DFT results

We ran DFT-HSE06 on the Si$_\text{N}$–Ge$_\text{Si}$ center in β-Si$_3$N$_4$ (space group No. 176) (charge +2, spin 1/2, on the N site with 3 Si at a mean 1.74 Å, about Cs symmetry, nucleus: N with 3 Si at 1.72 to 1.79 Å, 2.5 Å from the atom with the most spin, mean of 2 alike) and found that its principal ¹⁴N hyperfine value (smallest in size) is 8.25 MHz, its principal ¹⁴N hyperfine value (middle in size) is 8.35 MHz, its principal ¹⁴N hyperfine value (largest in size) is 13.8 MHz and its core-polarization part of the isotropic ¹⁴N hyperfine coupling is -1.59 MHz.

We ran DFT-HSE06 on the Va$_\text{B}$–C$_\text{B}$ center in cubic BN (charge -1, spin 1/2, about Cs symmetry, nucleus: N with 4 B at 1.56 to 1.59 Å, 2.43 Å from the atom with the most spin) and found that its principal ¹⁴N hyperfine value (smallest in size) is 5.27 MHz, its principal ¹⁴N hyperfine value (middle in size) is 5.36 MHz, its principal ¹⁴N hyperfine value (largest in size) is 12.7 MHz and its core-polarization part of the isotropic ¹⁴N hyperfine coupling is -2.22 MHz.